Calculated properties

formula  symmetry  functional  energy at which direct absorption first reaches 1 per micrometre [eV]  computed excess of the optical onset over the energy gap [eV]  energy at which direct absorption first reaches 10 per micrometre [eV]  optical absorption coefficient for vertical transitions at a wavelength of 589 nm [per μm]  maximum theoretical PV efficiency for a 0.5-micrometer-thick absorber (direct absorption only) [%]
KBiCd2F8  Pmmm  r2SCAN shifted to the HSE06 gap with spin–orbit coupling  5.57  0.30  5.74  0.00  0.0
Sr3H5Cl  Cmcm  r2SCAN shifted to the HSE06 gap  4.03  0.81  4.37  0.00  0.2
C24H20BCs  I-42m  r2SCAN+rVV10 shifted to the HSE06 gap  4.82  0.05  4.84  0.00  0.0
KCuZrF7  Cmcm  r2SCAN shifted to the HSE06 gap  5.04  0.01  6.10  0.00  0.0
CsScP2S7  C2  r2SCAN+rVV10 shifted to the HSE06 gap  3.42  0.29  3.95  0.00  1.9
Cs5PuO6  C2/m  r2SCAN shifted to the HSE06 gap  3.49  0.09  3.59  0.00  1.3
TaON  I41md  r2SCAN shifted to the HSE06 gap  3.07  0.43  3.28  0.00  3.1
Cs2OsO3  P6_3/mmc  r2SCAN+rVV10 shifted to the HSE06 gap  3.20  0.00  3.22  0.00  0.8